First-principles data

We ran r2SCAN+rVV10 shifted to the HSE06 gap on Sn(CH3)2(SCN)2 (space group Pmmn) and found that its refractive index at long wavelengths is 1.85, its electronic permittivity is 3.43, its refractive index at 589 nm is 1.90, its birefringence at long wavelengths is 0.381, its birefringence at 589 nm is 0.428 and its Abbe number is 25.